crystal; system; functional; remark; result
non-crystalline Ga-Zn oxide of metal composition Ga:Zn = 5:1; "22 non-hydroxyl O atoms (those within 4 Å of the defect) at an O vacancy holding two H (charge +2; as one H on metal and a hydroxyl; the missing O was bonded to 2 Ga and 1 Zn; nearest metals Ga at 1.8 Å, Ga at 2.1 Å, Zn at 2.5 Å, Ga at 2.9 Å and Ga at 3.1 Å)"; r²SCAN; "not checked against measurements; a learned potential made the glass; without the cell's charged background, about 0.2 eV higher per unit of positive charge"; mean initial-state O 1s binding-energy shift (relative to the same atoms without the defect) 0.23 eV
amorphous In-Ga oxide (In:Ga = 2:1); "11 O atoms (those within 4 Å of the defect) at an O vacancy holding one H (charge +1; as H on metal; the missing O was bonded to 4 In; nearest metals In at 2.2 Å, In at 2.2 Å, In at 2.5 Å, In at 2.6 Å and Ga at 3.6 Å)"; r²SCAN; "not checked against measurements; a learned potential made the glass; without the cell's charged background, about 0.2 eV higher per unit of positive charge"; mean initial-state O 1s binding-energy shift (relative to the same atoms without the defect) 0.14 eV
amorphous In-Zn oxide (In:Zn = 2:1); "11 O atoms (those within 4 Å of the defect) at an O vacancy (charge +2; the missing O was bonded to 3 In and 1 Zn; nearest metals Zn at 2.1 Å, In at 2.4 Å, In at 2.5 Å, In at 3.0 Å and Zn at 3.7 Å)"; r²SCAN; "not checked against measurements; a learned potential made the glass; includes a lasting rearrangement of the glass; without the cell's charged background, about 0.2 eV higher per unit of positive charge"; mean initial-state O 1s binding-energy shift (relative to the same atoms without the defect) 0.02 eV
amorphous phase of In-Ga-Zn-O with 1:4:1 cation stoichiometry; 102 O atoms, undefected host, quenched structure no. 3; r²SCAN; "not checked against measurements; a learned potential made the glass"; "mean initial-state O 1s binding-energy shift (of the 27 bonded to 1 In and 2 Ga, relative to the mean of all) 0.00 eV; mean initial-state O 1s binding-energy shift (of the 4 bonded to 1 In, 2 Ga and 1 Zn, relative to the mean of all) 0.33 eV; mean initial-state O 1s binding-energy shift (of the 7 bonded to 1 In, 1 Ga and 1 Zn, relative to the mean of all) -0.24 eV; mean initial-state O 1s binding-energy shift (of the 3 bonded to 1 In, 1 Ga and 2 Zn, relative to the mean of all) -0.14 eV"
non-crystalline Ga-Zn oxide of metal composition Ga:Zn = 2:1; "13 O atoms (those within 4 Å of the defect) at interstitial H (charge -1; as H on metal; nearest metals Zn at 1.6 Å, Zn at 1.7 Å, Zn at 2.8 Å, Ga at 3.0 Å and Zn at 3.1 Å)"; r²SCAN; "not checked against measurements; a learned potential made the glass; usually not the lowest form at this charge; without the cell's charged background, about 0.2 eV higher per unit of positive charge"; mean initial-state O 1s binding-energy shift (relative to the same atoms without the defect) -0.08 eV